- RuSi (ruthenium monosilicide) (P21/c): DFT (r2SCAN) V/N 12.9 Å^3/atom
- InGaSTe2 (Cc), biaxially strained by -0.5% in the (001) plane: DFT (r2SCAN) V/N 31.7 Å^3/atom
- SrGe2Cl6 (C2/m): r2SCAN+rVV10 avg. distance from Cl to its 3 NNs 2.791 angstrom
- BeCdZn2Se4 (Cm): DFT-LDA mh* (harmonic average over directions) 0.257 m0
- Pd2InAl (Fm-3m): TPSS (remark: doubtful) mean Fermi speed 10.84 10⁵ m/s
- AgIn3Ga2S4Se4 (P-4): BLYP enthalpy of formation -0.59 eV atom⁻¹
- BeZnSe2 (P3m1), -1.5% [0001] uniaxial strain: RS-DDH computed energy band gap 3.53 eV
- YAlCO (R-3m): DFT-LDA average electron effective mass 0.38 m0
- Ga5Sc3N8 (P3m1): PET-OMAD-S (machine-learned potential) enthalpy of formation -1.00 eV atom⁻¹
- Sr2Mg2Zn3AgSi4 (Cm): DFT (r2SCAN) (remark: doubtful: it includes the strain energy of another functional's geometry) E_mix (ref. SrMgAg2Si2 and SrMgZn2Si2, both P-3m1) -0.831 meV/atom
- TiPdIrAu (I-4m2), cell parameters taken from TiPdNiAu: DFT (PBEsol) near-Fermi-level density of states (DOS, window half-width ≈ 0.2 eV) 0.486 states/eV per atom, mean Fermi speed 4.340 10⁵ m/s, Drude plasma energy ħω_p averaged over directions 4.664 eV, basal-plane Drude plasma energy ħω_p 4.204 eV, intraband plasma energy for polarisation parallel to the c axis 5.469 eV, (ρλ)_avg over directions 12.35 10⁻¹⁶ Ω m²
- ZnO (zinc(II) oxide) (P63mc): DFT (PBEsol) V/N 11.8 Å^3/atom
- Sc3CoIn2 (P4/mmm), biaxially strained by -2.4% in the (110) plane: DFT (PBEsol) (remark: without LO-TO splitting) highest Γ-point phonon frequency 279 cm-1
- BaIn4GeSi2 (P4/mmm): DFT (PBEsol) (remark: without LO-TO splitting) highest Γ-point phonon frequency 359 cm-1
- Pd5Pb (C2/m): r2SCAN-L V/N 16.5 Å^3/atom
- LaYCN2O2 (P3m1): DFT-LDA ε∞ (isotropic average) 4.218, n∞ (orientational average) 2.054, refractive index difference ne − no 0.318